Calculated properties

wurtzite CdS (P63mc) with I on 6.25% of the S sites (1.2×10²¹ cm⁻³), periodic array of neutral dopants, at the undoped r2SCAN+rVV10 lattice, site symmetry 3m; r²SCAN (remark: not checked against measurements); average distance from I to its nearest neighbors 2.930 Å; length of the shortest bond to iodine 2.909 Å; maximum nearest-neighbour distance of I 2.992 Å; magnitude of the I off-centring from the lattice site 0.09 Å; average nearest-neighbor distance of the replaced atom in the undoped crystal 2.534 Å